Calculated properties

Q: What does DFT (r2SCAN) give for a peroxo species hosting self-trapped holes (charge state +2) in amorphous InGaZnO₄ from a 3 K/ps quench (on atoms within a few Å of an O site at the top of the valence band, originally bonded to Zn at 1.89 Å, Zn at 1.94 Å, Zn at 1.99 Å, Zn at 2.10 Å, Fermi level at the conduction band minimum, against the perfect film) (remark: a learned potential made the glass; not checked against measurements, and a related check on crystals missed; one site in one model)?
A: The energy of formation for charge state +2 is 2.61 eV.

Q: What does rev-vdW-DF2 give for the band of the Hf-Cl stretch of Cl bonded to Hf (one mode per cell) at the reacting site after the step (O)2HfCl2* + H2O → (O)2HfCl(OH)* + HCl (earlier: HfCl4 binds at O-H and loses Cl as HCl, then the grafted group loses Cl as HCl to another O-H) on (1̄11) facet of monoclinic HfO₂ hydroxylated to 2.3 terminal and 2.3 bridging OH sites per nm² (in-plane cell area of 1.3 nm²) (remark: such values missed their lab check in r2SCAN+rVV10; the product may have lower forms; less sure, as it couples to atoms that were held)?
A: The wave number (harmonic) is 360 cm⁻¹.

Task: estimate the PBEsol on HSE06 geometries result for Zn_Si in silicon (Si) (charge -1, spin 1/2, about Cs symmetry, nucleus: Si with 3 Si at 2.34 to 2.35 Å and 1 Zn at 2.50 Å, with the most spin).
Answer: ∫(ρ↑ − ρ↓) dV over the atom's Voronoi cell 0.202 electrons

Task: estimate the rev-vdW-DF2 result for the RuH₂(PF₃)₂* fragmentation step giving RuH₂(PF₃)* + PF₃* on an Ru(0001) slab (remark: an earlier saddle may be higher).
Answer: transition-state Ru–P bond length for the bond being broken 3.30 angstrom, magnitude of the TS imaginary frequency with the slab atoms held fixed 26 cm⁻¹, q_Bader(ads) at the TS -0.36 e and change in forward activation energy on including zero-point energy -0.03 eV

Task: estimate the rev-vdW-DF2//r²SCAN+rVV10 result for the reaction SiH2* → SiH* + H* (decomposition of an adsorbed fragment; the group's H moves to a surface Si atom that is two bonds from its site) bridging the two atoms of one dimer (Si and Si) on otherwise clean Si(001)-2×1, with one C atom in the nearest like top site that isn't bonded to the site (2.36 nm² cell) (remark: r2SCAN+rVV10 missed its lab check on barriers; the path was followed in a higher electronic state).
Answer: activation barrier 1.04 eV and backward reaction barrier 0.88 eV

Task: estimate the r²SCAN+rVV10 result for the reaction [CH3O3S]* + HfCl4 → Cl* + [CH3O3S]HfCl3 at a full inhibitor layer of methanesulfonic acid (bound by MeSO3H + OH* → CH3SO3* + H2O; 3.4 per nm²), less one molecule per cell, on a-SiO₂ slab with 4.1 surface OH per nm² (A = 1.45 nm² per cell) (remark: not checked against measurements; an unconfirmed saddle; one patch of a glass that a learned potential made; the slab has a lower form).
Answer: TS energy relative to separated reactants -0.24 eV and E_a from the adsorbed state 1.00 eV

Q: What does hybrid DFT (HSE06) give for Be on Al's site in ScAl7N8 in Cm (an ordered alloy, on the 2a site with 4 N neighbours at a mean 1.91 Å) (remark: not checked against measurements)?
A: The lowest charge state that is stable is -1 e.

Q: What does r²SCAN on r²SCAN+rVV10 geometries give for a surface Ti atom (bonded to 7 Si, and to F of the adsorbate; level with the adsorbate-free surface's top heavy atom) beside intact adsorbed SiF4 on clean C54-TiSi₂(001) slab (areal coverage of 0.64 per square nanometer) (remark: the thin slab distorts; the surface is metastable, as it has a lower form; a bond of the surface opens)?
A: The Ti Bader charge (ground state) is 1.35 e and the final-state Bader charge of Ti, including the core-hole charge is 0.95 e.

Q: What does r²SCAN+rVV10 give for the 180° domain wall on (100) in polar orthorhombic (Pca21) ZrO2 (with the tetragonal pattern kept and the polar layers shifted by half a cell, strained across the polar axis by -1.5% along a and 0% along b)?
A: The mean Zr bond length in the bulk-like region of a domain is 2.153 angstrom and the average bond length of Zr at the domain wall is 2.201 angstrom.

Task: estimate the PBE0-D3(BJ) result for the gas-phase reaction SiF4(py) → SiF4 + pyridine (py: pyridine) (remark: not checked against measurements).
Answer: ΔH_diss(298 K) of the bond 40.2 kJ/mol and entropy change of the reaction at 298 K and 1 bar 148 J/(mol K)

Task: estimate the hybrid DFT (HSE06) result for V_O near the orthorhombic Hf₀.₅Zr₀.₅O₂(100)/amorphous SiO₂ interface (1.8 Å into the orthorhombic Hf0.5Zr0.5O2 from interface 2, at a site bonded to 1 Hf + 2 Zr, Fermi level at the VBM of orthorhombic Hf0.5Zr0.5O2, against O2 molecules) (remark: one site in one model; not converged with the cell's size; not checked against measurements).
Answer: formation energy for a defect charge of +2 -1.41 eV

Q: What does rev-vdW-DF2 give for the loss of one H atom from adsorbed COH to the N/Ti-terminated TiN(100) surface, leaving CO* and H*?
A: The transition-state O–H bond length for the bond being broken is 1.25 angstrom, the magnitude of the TS imaginary frequency with the slab atoms held fixed is 1347 cm⁻¹, the q_Bader(ads) at the TS is -0.09 e and the change in forward activation energy on including zero-point energy is -0.12 eV.

Q: What does transition-state theory on RPBE with PBEsol's prefactor give for a single Rh adatom at a B-type step on Rh(111) with 50% Mn in the edge row, at every other site (remark: the same calculation in r2SCAN+rVV10 missed its lab check on barriers; the adatom is metastable, as it's lower once it enters or rearranges the surface; the added element's arrangement is assumed)?
A: The terrace site-to-site jump frequency per path at 25 °C is 1.4e+09 s⁻¹, the terrace site-to-site jump frequency per path at 100 °C is 6.3e+09 s⁻¹, the terrace site-to-site jump frequency per path at 250 °C is 3.4e+10 s⁻¹ and the terrace site-to-site jump frequency per path at 400 °C is 8.6e+10 s⁻¹.

Q: What does hybrid DFT (HSE06) give for Nᵢ in bixbyite indium oxide (charge +1, spin 1, about C1 symmetry, nucleus: In with 6 O at 2.09 to 2.36 Å and 1 N at 2.33 Å, 2.33 Å from the atom with the most spin) (remark: the isotropic part lacks core polarization)?
A: The indium-115 isotropic HFC constant is -31.3 MHz and the anisotropic ¹¹⁵In hyperfine interaction constant b (A∥ = a + 2b) is 3.69 MHz.

Q: What does LAK on r²SCAN geometries give for a Zn atom (neighbours O at 1.93, 1.94, 2.00 and 2.04 Å; nearest metal Zn at 2.99 Å; 4.14 Å from the defect) at an O vacancy holding two H (charge +1; as two H on metals; the missing O was bonded to 4 Zn; nearest metals Zn at 1.7 Å, Zn at 2.0 Å, Zn at 2.5 Å, Zn at 3.2 Å and Zn at 3.5 Å) in amorphous indium zinc oxide with an atomic In:Zn ratio of 1:3 (remark: a learned potential made the glass; the structure isn't a minimum in HSE06; this form is never the stable one in HSE06)?
A: The site-projected s spin magnetisation (PAW sphere) is -0.003 electrons, the p contribution to the atom's net spin in its projector augmented-wave (PAW) sphere is 0.000 electrons and the d component of the site-projected spin magnetisation (PAW sphere) is 0.017 electrons.

Task: estimate the HSE06 on r²SCAN+rVV10 geometries result for wurtzite-type AlN with calcium substituted on 25% and tantalum on 12.5% of the cation sites (no applied stress, one SQS realization with cell contents Al₃₀Ca₁₂Ta₆N₄₈) (remark: this method missed its lab check).
Answer: calculated band gap (counting any defect levels) 2.9 eV

Task: estimate the HISS result for interstitial H near the interface of SiO2 on the polar faces of 4H-SiC (1.6 Å into the amorphous SiO2 from interface 1, the Si face, (0001), of 4H-SiC against SiO2, bonded to 1 O at charge +1, bonded to 1 Si at charge -1) (remark: one site in one model; its depth differs with its charge; the same calculation in HSE06 missed its lab check).
Answer: trap energy E_T − E_V for the +1/-1 transition, with E_V of 4H-SiC 2.93 eV

Task: estimate the LAK on r²SCAN geometries result for an O atom (bonded to 1 Ga and 4 Zn; 3.41 Å from the defect) at an O vacancy holding two H (charge 0; as two H on metals; the missing O was bonded to 1 Ga and 3 Zn; nearest metals Ga at 1.9 Å, Zn at 2.0 Å, Zn at 2.0 Å, Zn at 2.3 Å and Ga at 3.4 Å) in amorphous multicomponent oxide with In, Ga and Zn cations in a mole ratio of 1:3:6 (remark: such values missed their lab check; a learned potential made the glass).
Answer: ¹⁷O QCC (C_Q) -1.81 MHz

Q: What does DD-r²SCAN + one-dimensional multiphonon theory with HSE06 coupling give for a vacancy of N in wurtzite AlN in P63mc (net spin 1 μB at charge +2 and 0 μB at charge +1) (remark: such values missed their lab check badly, and real capture can be far faster)?
A: The direct NMP hole capture cross section, 300 K, charge state +1 is 1.6e-19 cm².

Q: What does DFT-PBEsol give for Ba3Sn5 in Cmcm (r2SCAN structure, axes b < a < c)?
A: The mean Fermi velocity v_F is 3.57 ×10⁵ m/s.

Q: What does r²SCAN molecular dynamics give for one impact of a neutral 50 eV Ar atom on bare Cu(111) (incident along the normal, aimed at a point 0.1 Å from the highest Cu atom, on a line that passes 0.10 Å from Cu at the top and 1.36 Å from Cu 2.1 Å below the top, slab at 0 K, at the moment of the greatest force on the projectile) (remark: one trajectory, not a mean)?
A: The force experienced by the projectile is 134.2 eV/Å, the nearest-neighbour projectile–Cu separation d_NN is 1.23 angstrom, the vertical distance of the projectile below the host's top atom (negative above it) is -1.09 angstrom and the projectile KE is 4.74 eV.

Task: estimate the optB88-vdW//rev-vdW-DF2 result for CCHCHCCCH₂CC on the (211) surface of iridium (remark: the same calculation in rev-vdW-DF2 missed its lab check).
Answer: formation energy ΔE_f with respect to gaseous CH₄ and H₂ 8.18 eV

Q: What does PBEsol ΔSCF on HSE06 geometries give for a Si atom (bonded to 1 O at 1.61 Å, 2 N at 1.67 to 1.80 Å and 1 Cl at 2.02 Å; bonded to the added Cl; 0.8 Å into the amorphous Si3N4 from the interface) at a Si dangling bond (backed by two N and one O) with added Cl (charge 0; 0.1 Å into the amorphous SiO2 from the interface) in a stack of SiO₂/Si₃N₄ stack (remark: atoms' shifts narrowly missed their lab check; one small model of the interface; the frozen core made Si's shifts 12% too large in test molecules)?
A: The Si 2p BE shift vs. the same atom without the defect is 0.62 eV, the initial-state contribution to the Si 2p core-level shift relative to the same atom without the defect is 0.73 eV and the final-state contribution to the Si 2p core-level shift relative to the same atom without the defect is -0.11 eV.

Task: estimate the ωB97M-V//ωB97X-D3(BJ) result for gaseous [AlH3]2 (name: aluminium trihydride dimer).
Answer: H 1s character of the vertically ionized orbital 71 %, Al 3p character of the vertically ionized orbital 26 % and rms radius of the orbital vacated by ionization without geometry relaxation 2.5 angstrom

Task: estimate the r²SCAN + spin-orbit coupling + Boltzmann transport with a constant relaxation time result for hexagonal Sc₅Pt₉Si₇ in P6̄, hexagonal (r2SCAN lattice parameters and atomic positions) (remark: the same calculation in r2SCAN missed its lab check on Hall coefficients for a constant mean free path; so anisotropic that a polycrystal's value can lie far from the mean).
Answer: ordinary Hall coefficient R_0 at 295 K in a weak field parallel to a (negative for electron-like carriers) 24.4 ×10⁻¹⁰ m³/C, normal Hall coefficient at 295 K in a weak magnetic field parallel to c (negative for n-type conduction) -25.0 ×10⁻¹⁰ m³/C and direction-averaged ordinary low-field Hall coefficient R_H at 295 K (negative for electrons) 7.91 ×10⁻¹⁰ m³/C

Q: What does HISS give for N occupying the oxygen site in amorphous 4:2:3 In-Ga-Zn oxide (O site with d(O–Zn) = 1.94 Å and d(O–In) = 2.12, 2.24, 2.28 Å in the defect-free cell) (remark: a learned potential made the glass; not checked against measurements, and a related check on crystals missed; a single hole may be bound too weakly; one site in one model)?
A: The donor ionization energy (+/0) is 1.07 eV, the (0/-) charge transition level below the CBM is 1.29 eV, the (+/0) charge transition level above the VBM is 1.95 eV and the acceptor ionization energy (0/-) is 1.73 eV.

Q: What does PBE0-D3(BJ)//ωB97X-D3(BJ) give for the reaction GeOI₂(g) → GeI₂(g) + O(g) (remark: not checked against measurements)?
A: The energy required to break the bond at T = 0 K is 3.41 eV.

Task: estimate the r²SCAN+rVV10 result for monoclinic (P21/c) HfO2 with Eu on 6.25% of the cation sites and compensating vacancies on 1.56% of the O sites (stress-free, one quasi-random Hf30Eu2O63 cell) (remark: not checked against measurements).
Answer: shortest pseudocubic lattice parameter 5.137 angstrom, intermediate axis length of the pseudocubic unit cell 5.194 angstrom and maximum pseudocubic lattice parameter 5.300 angstrom